DFT results

ordered SnS1.5Se0.25Te0.25 [R3m] by r²SCAN → volume 25.4 Å³ per atom
Al3 Ni1 Pt1 Ru1 [P4mm] by r2SCAN+SOC → density of states within about 0.4 eV of the Fermi level 0.291 states/eV per atom
Mo4S2TeSe5 [Pm] by SCAN+rVV10 → energy of formation -0.71 eV per atom
Cd4 Hg1 S3 Te3 Zn1 [Cm] by HSE06 → volume 29.1 Å³ per atom
ordered Cu3In0.5Ga0.5 [P-6m2], neutral indium on the copper site (In_Cu) (site 1 of 2), 24-atom host supercell by HSE06 → density of states within about 0.4 eV of the Fermi level 0.239 states/eV per atom
LaRu2GeP [I4mm] by PBEsol → elastic constant C33 169.2 GPa, elastic constant C44 86.66 GPa, Poisson's ratio (Hill average) 0.245, longitudinal speed of sound in a polycrystal 5.466 km/s, transverse speed of sound in a polycrystal 3.177 km/s, elastic Debye temperature 405.1 K
Al3 As1 P2 [Pm], neutral arsenic vacancy (V_As) (site 1 of 2), 48-atom host supercell by DD-RSH-CAM → computed widest gap near the Fermi level 1.076 eV, computed gap between filled and empty levels 0.784 eV, net spin moment of the cell 1 μB, largest spin moment on one atom 0.059 μB
Al5 Ga1 P6 [R3], neutral gallium vacancy (V_Ga), 48-atom host supercell by B1WC → computed widest gap near the Fermi level 1.425 eV, computed gap between filled and empty levels 0.969 eV, net spin moment of the cell 3 μB, largest spin moment on one atom 0.257 μB
As1 Pd14 Zn1 [Amm2], copper substitutional on palladium (Cu_Pd) (site 1 of 7), 1 of 28 replaced by r²SCAN → density of states within about 0.4 eV of the Fermi level 1.007 states/eV per atom
Hf1 Mo1 N3 Zr1 [P63mc], neutral zirconium on the molybdenum site (Zr_Mo), 48-site supercell, all Δμ = 0 relative to the elemental phases by HSE06 (remark: doubtful: it includes the strain energy of another functional's geometry) → defect formation energy -5.00 eV
As2 S1 Sc3, film, in (10-10) orientation,, parent-cubic {211} orientation, thickness of about 10 Å, with replacement of the outermost scandium by erbium by PBEsol → net moment 0.30 μB per atom
rock-salt InAs [Fm-3m], Cd substituting for In, 1 in 16 by LDA (remark: doubtful: it includes the strain energy of another functional's geometry) → substitution energy 0.44 eV
Ag2 Mg1 S3 Si1 Te1 [Cm] by PBEsol → longitudinal speed of sound in a polycrystal 4.181 km/s, transverse speed of sound in a polycrystal 1.905 km/s, elastic Debye temperature 224.8 K
zirconium triselenide (ZrSe3) [P21/m] by rVV10 → density of states within about 0.4 eV of the Fermi level 0.117 states/eV per atom
In1 Ir2 Mg1 [Fm-3m], calcium substitutional on magnesium (Ca_Mg), 1 of 8 replaced by optB86b-vdW → density of states within about 0.4 eV of the Fermi level 0.390 states/eV per atom
In1 N3 Sc2 [C2/c], (010) surface, film 9.6 angstroms in thickness by GAM → computed smallest direct gap 0.512 eV
C1 F2 Sc2 [P-3m1] by PET-MAD-S 1.6+D3(BJ) (machine-learned potential) → energy of formation -2.75 eV per atom
akimotoite (MgSiO3) [R-3] by HSE06 → computed widest gap near the Fermi level 8.186 eV, computed gap between filled and empty levels 8.186 eV [observed: MgSiO3 (enstatite, Pbca): band gap = 8.8 eV (300 K, normal-incidence specular reflectance)]
Pt9 Sc1 Sn2 [P4/mmm], neutral platinum vacancy (V_Pt) (site 4 of 4), 24-atom host supercell by r²SCAN → density of states within about 0.4 eV of the Fermi level 0.431 states/eV per atom
Hf2 Mo1 Si2 [P4/mbm], (100) surface, film 13.2 angstroms in thickness by PBEsol → surface energy 2.75 J/m²
ordered Sn0.25Si0.25Ge0.5 [P-4m2] by HSE06 → computed widest gap near the Fermi level 0.446 eV, computed gap between filled and empty levels 0.446 eV
As1 Cs1 K2 O4 [I-42m], (100) surface, film 9.6 angstroms in thickness by HSE06 → surface energy 0.35 J/m²
Ni4 Pd1 Pt3 [P4mm] by HSE06 → density of states within about 0.4 eV of the Fermi level 0.423 states/eV per atom, spin polarisation near the Fermi level -41.81 %, largest spin moment on one atom 1.331 μB
Bi1 Cu1 Sn1 [F-43m] by r²SCAN → shear modulus (Hill average) 14.79 GPa, Young's modulus (Hill average) 41.31 GPa, elastic constant C11 127.4 GPa, elastic constant C12 36.36 GPa, elastic constant C44 5.30 GPa, Poisson's ratio (Hill average) 0.397